Calculated properties

Task: estimate the optB88-vdW//rev-vdW-DF2 result for the dissociation of adsorbed BH into adsorbed B and H on Mo(321) (remark: the same calculation in rev-vdW-DF2 missed its lab check).
Answer: barrier height from the adsorbed reactant to the transition state 0.42 eV

Task: estimate the optB88-vdW//rev-vdW-DF2 result for CH3NH* → CH3* + NH* on Ru(10-11) (remark: the same calculation in rev-vdW-DF2 missed its lab check).
Answer: barrier height from the adsorbed reactant to the transition state 1.28 eV

Task: estimate the rev-vdW-DF2 result for the surface reaction Zn(C2H5)_ad → Zn_ad + C2H5_ad on Rh(111) (remark: this method missed its lab check).
Answer: barrier height from the adsorbed reactant to the transition state 0.45 eV

Q: What does rev-vdW-DF2 give for the reaction Co(CH2CHCH2)(CO)* → Co(CO)* + CH2CHCH2* on Co/Si-terminated CoSi(100) (remark: this method missed its lab check; the saddle has no imaginary mode on a rigid slab)?
A: The barrier height from the adsorbed reactant to the transition state is 1.03 eV.

Q: What does rev-vdW-DF2 give for the reaction CO* → C* + O* on Si-terminated Mo5Si3(110) (remark: this method missed its lab check; the surface itself rearranges; a much lower path may exist)?
A: The barrier height from the adsorbed reactant to the transition state is 1.95 eV and the transition-state level on the energy profile, with the gas-phase reactant as zero is 0.32 eV.

Task: estimate the r2SCAN+rVV10//rev-vdW-DF2 result for the reaction SiH3OCH(CH2N(CH3)2)(CH3)* → SiH2OCH(CH2N(CH3)2)(CH3)* + H* on Ni/Si-terminated NiSi(010) (axes b < a < c) (remark: the same calculation in rev-vdW-DF2 missed its lab check; it probably has a faster way to split).
Answer: barrier height from the adsorbed reactant to the transition state 0.07 eV and transition-state level on the energy profile, with the gas-phase reactant as zero -1.95 eV

Task: estimate the r2SCAN+rVV10//rev-vdW-DF2 result for the reaction NH* → H* + N* on Si-terminated IrSi(011) (axes b < a < c) (remark: the same calculation in rev-vdW-DF2 missed its lab check).
Answer: barrier height from the adsorbed reactant to the transition state 1.61 eV

Q: What does r2SCAN+rVV10//rev-vdW-DF2 give for the reaction CH3CH2C* → CH3CHC* + H* on Si-terminated hexagonal MoSi2(10-11) (remark: the same calculation in rev-vdW-DF2 missed its lab check)?
A: The barrier height from the adsorbed reactant to the transition state is 0.38 eV.

Q: What does RPBE//rev-vdW-DF2 give for dissociation of adsorbed SiCl2 into adsorbed SiCl and an adsorbed Cl atom on Ni-terminated δ-Ni2Si(100) (axes b < a < c)?
A: The barrier height from the adsorbed reactant to the transition state is 0.09 eV and the transition-state level on the energy profile, with the gas-phase reactant as zero is -1.78 eV.

Q: What does r2SCAN+rVV10//rev-vdW-DF2 give for dissociation of adsorbed Ir(cyclo[C(CH2)CHCHCHCH]) into Ir* and cyclo[C(CH2)CHCHCHCH]* on Ir(111) (remark: the same calculation in rev-vdW-DF2 missed its lab check)?
A: The barrier height from the adsorbed reactant to the transition state is 1.06 eV.

Q: What does rev-vdW-DF2 give for CH3NH(ads) → CH3N(ads) + H(ads) on C54-TiSi2(131) (Si/Ti termination, a < b < c) (remark: this method missed its lab check)?
A: The barrier height from the adsorbed reactant to the transition state is 1.02 eV.

Q: What does RPBE//rev-vdW-DF2 give for the reaction NbH3Cp2* → NbH3(Cp)* + (Cp)* on Si-terminated NbSi2(10-12)?
A: The barrier height from the adsorbed reactant to the transition state is 0.71 eV and the transition-state level on the energy profile, with the gas-phase reactant as zero is 0.56 eV.

Task: estimate the RPBE//rev-vdW-DF2 result for the reaction C2H4* → CH2CH* + H* on Al-terminated Al3Ti(110) (remark: the reactant is unbound in this method, so this means little).
Answer: barrier height from the adsorbed reactant to the transition state 0.84 eV

Q: What does r2SCAN+rVV10//rev-vdW-DF2 give for the reaction SiHCl2* → SiCl2* + H* on Si-terminated ZrSi2(021) (axes c < a < b) (remark: the same calculation in rev-vdW-DF2 missed its lab check; the barrier may be too low, as DFT didn't follow the whole path)?
A: The barrier height from the adsorbed reactant to the transition state is 0.49 eV.

Task: estimate the r2SCAN+rVV10//rev-vdW-DF2 result for the elementary step SiH3OC(CF3)(CHC(CF3)(O))* → SiH2OC(CF3)(CHC(CF3)(O))* + H* over the Cu(111) slab (remark: the same calculation in rev-vdW-DF2 missed its lab check; it probably has a faster way to split; the top lies below the separated reactants or products).
Answer: barrier height from the adsorbed reactant to the transition state -0.03 eV and transition-state level on the energy profile, with the gas-phase reactant as zero -1.52 eV

Task: estimate the rev-vdW-DF2 result for Ti(NH3)I* dissociation to Ti(NH3)* + I* on the TiN(100) surface exposing both N and Ti (remark: this method missed its lab check; the top lies below the separated reactants or products).
Answer: barrier height from the adsorbed reactant to the transition state 0.62 eV

Q: What does r2SCAN+rVV10//rev-vdW-DF2 give for the reaction CHNH2* → NH2* + CH* on Al-terminated θ-CuAl2(001) (remark: the same calculation in rev-vdW-DF2 missed its lab check)?
A: The barrier height from the adsorbed reactant to the transition state is 1.21 eV.

Task: estimate the r2SCAN+rVV10//rev-vdW-DF2 result for *Mo(NH3)Cl → *Mo(HCl)(NH2) on β-Mo2N(001) (Mo/N termination) (remark: the same calculation in rev-vdW-DF2 missed its lab check; only an estimate, as no saddle converged).
Answer: barrier height from the adsorbed reactant to the transition state 2.15 eV

Q: What does rev-vdW-DF2 give for the dissociation of adsorbed CH3CH2CH3 into adsorbed CH3CH2CH2 and H on W(110) (remark: this method missed its lab check)?
A: The barrier height from the adsorbed reactant to the transition state is 0.67 eV and the transition-state level on the energy profile, with the gas-phase reactant as zero is 0.30 eV.

Q: What does RPBE//rev-vdW-DF2 give for the reaction SiCl4* → SiCl3* + Cl* on Si-terminated MnP-type RhSi(011) (axes b < a < c) (remark: the reactant is unbound in this method, so this means little)?
A: The barrier height from the adsorbed reactant to the transition state is 1.16 eV.

Task: estimate the r2SCAN+rVV10//rev-vdW-DF2 result for the fragmentation of adsorbed CH3NH into CH3 and NH adspecies on Al-terminated Al3Ta(110) (remark: the same calculation in rev-vdW-DF2 missed its lab check; the program warned about an electronic state).
Answer: barrier height from the adsorbed reactant to the transition state 2.06 eV